With r2SCAN+rVV10, we obtain for the removal of one surface atom as WO2(g) on initially bare W(110), after adsorbing 28.3 O per nm² (0.85 nm² cell) (remark: not checked against measurements; a rebuilt layer, which a real surface needn't reach; an upper bound) a removal energy (at the easiest site found, with any ligands taken from the surface) of 8.48 eV.
With scalar-relativistic r2SCAN, we obtain for a two-atom system of uncharged N and Nb in free space (lowest-energy electronic state found) a highest occupied orbital energy (0.45 Å apart) of -3.82 eV, a highest occupied orbital energy (0.5 Å apart) of -3.59 eV, a highest occupied orbital energy (0.6 Å apart) of -3.41 eV, a highest occupied orbital energy (0.7 Å apart) of -2.43 eV, a highest occupied orbital energy (0.8 Å apart) of -2.95 eV and a highest occupied orbital energy (0.9 Å apart) of -2.29 eV.
With B3LYP-D4/C-PCM, we obtain for the second intermediate in the aqueous cleavage of the Sn-O bond of Sn(OH)3-OIn(OH)2(H2O) (a cluster model of an oxide of In, Ga, Zn or Sn, such as IGZO or ITO) by HF2⁻ (3 further explicit waters, etchant at 1 mol/L, a path on which the metal first binds the new group; at this point: with the bond whole and a new group other than water on the metal) a Sn-O distance (bond to the leaving group) of 2.131 Å.
With DFT-LDA, we obtain for an α-PbO2-type TiO2 supercell (8 formula units) containing 2 Bi on the Ti sublattice and 1 oxygen vacancy (most stable of the configurations tested, unstressed) (remark: the same calculation in r2SCAN+rVV10 missed its lab check; the α-PbO2-type cell is probably only metastable; the α-PbO2-type cell is partly reconstructed; these methods wrongly put other TiO2 phases below rutile; the α-PbO2-type cell's phonons weren't tested) an energy relative to the rutile phase of -126.1 meV per formula unit.
Calculations on the gas-phase reaction InMe3(NMe3) → InMe3 + NMe3 with r2SCAN-D4//PBE0-D3(BJ) (remark: this method missed its lab check) yield a bond dissociation enthalpy at 298 K of 79.2 kJ/mol.
With rev-vdW-DF2//r2SCAN+rVV10, we obtain for the reaction Hf(NEtMe)4 → HfC12H32N4(H)* (in which the surface's O-H bond parts, with what it took from the surface in brackets; Hf(NEtMe)4 = tetrakis(ethylmethylamido)hafnium) at a full inhibitor layer of acetylacetone (enol) (bound by Hacac + OH* → C5H7O2* + H2O; 3.3 per nm²) on amorphous HfO2 with 6.7 OH/nm² (slab cell with a surface area of 1.19 nm²) (remark: not checked against measurements; a product has no bond to the surface, and might desorb; one patch of a glass that a learned potential made) a reaction energy (from the separated reactants to the adsorbed products) of 0.72 eV.
With rev-vdW-DF2, we obtain for solid Rh(C6H10)(C5H5) (C6H10 has SMILES C=C(C)C(=C)C) (molecular crystal, sp. gr. P21/c, Z(primitive) = 4, assumed isotypic with the Co analogue) (remark: this method missed its lab check on differences between like compounds; this functional's sublimation energies depend on the pseudopotentials) a static sublimation energy (no vibrations) of 90.1 kJ/mol, a sublimation enthalpy at 298 K (estimated as the static energy minus 2RT) of 85.1 kJ/mol, an energy to separate the crystal into unrelaxed molecules of 91.8 kJ/mol and an energy change of a free molecule on relaxing from its shape in the crystal of -1.7 kJ/mol.
With ωB97M-V//ωB97X-D3(BJ), we obtain for the gas-phase dissociative ionization e⁻ + Ru(allyl)Cl(CO)3 → RuCl(CO)3 + allyl⁺ + 2 e⁻ (remark: not checked against measurements) a thermochemical threshold energy at 0 K of 10.57 eV.
Calculations on gaseous Al(OH2) (name: aquaaluminium) with ωB97X-D3(BJ) (remark: a structure keeps a stray imaginary mode; the neutral has a lower form) yield a harmonic wavenumber (mode 2 of 6 in ascending order) of 201 cm-1, a harmonic wavenumber (mode 3 of 6 in ascending order) of 310 cm-1, a harmonic wavenumber (mode 4 of 6 in ascending order) of 1597 cm-1, a harmonic wavenumber (mode 5 of 6 in ascending order) of 3816 cm-1 and a harmonic wavenumber (mode 6 of 6 in ascending order) of 3931 cm-1.
Calculations on formation of cyclo[CH2CH2CH2CH2CH2CH2CH2CH]* and H* from cyclo[CH2CH2CH2CH2CH2CH2CH2CH2]* on the Ir(111) facet with rev-vdW-DF2 (remark: this method missed its lab check) yield an activation barrier from the adsorbed reactant of 0.62 eV and an energy of the transition state relative to the gas-phase reactant of -0.20 eV.
With scalar-relativistic r2SCAN, we obtain for a two-atom system of uncharged Ni and In in free space (lowest-energy state found, separate α and β spatial orbitals) a net number of unpaired spins (2.2 Å apart) of 1.
With ωB97M-V//ωB97X-D3(BJ), we obtain for the gas-phase dissociative electron attachment e⁻ + GaCl2(NEtMe) → GaCl(NEtMe) + Cl⁻ (remark: not checked against measurements) a thermochemical threshold energy at 0 K of 0.76 eV.